Crystal, System, Functional, Remark, Result
amorphous InZnO_x (In/Zn = 1/3), "O atom (of a hydroxyl; neighbours Zn at 1.98 Å (which has 4 O), In at 2.28 Å (5 O); H at 0.987 Å; 0.99 Å from the defect) at interstitial H (charge +1; as a hydroxyl; nearest metals Zn at 2.3 Å, In at 2.7 Å, Zn at 2.7 Å, Zn at 2.8 Å and In at 2.8 Å)", DFT (r2SCAN), "not checked against measurements; a learned potential made the glass; without the cell's charged background, about 0.2 eV higher per unit of positive charge; with the core hole its sign may differ", initial-state O 1s binding-energy shift (relative to its element's mean in the defect-free film) 0.53 eV; initial-state O 1s binding-energy shift (relative to the same atom without the defect) 0.87 eV
fragmentation of adsorbed Al(CH3O)I into AlI and CH3O adspecies on Al-terminated Al3Ta(110), -, r2SCAN+rVV10//rev-vdW-DF2, the same calculation in rev-vdW-DF2 missed its lab check; the saddle has no imaginary mode on a rigid slab; the top lies below the separated reactants or products, activation barrier from the adsorbed reactant 0.76 eV